Calculated properties

- NH3* → NH2* + H* step on the (0001) facet of Ru precovered with 1.3 hfac per nm², 1.59 nm² cell, hfac: hexafluoroacetylacetonate: r²SCAN+rVV10//rev-vdW-DF2 (remark: the same calculation in rev-vdW-DF2 missed its lab check on clean surfaces' barriers; the clean surface's cell may differ in width) ΔEa,app (covered − clean), with gas-phase reference states -0.03 eV